First-principles data

When Ru interstitial migration in NiSi2 (space group Fm-3m) is calculated with PBEsol on r2SCAN geometries (remark: not checked against measurements), the activation energy for migration in three dimensions is 3.69 eV and the formation energy of the highest transition state for Ru migration, referenced to bulk Ru is 3.83 eV.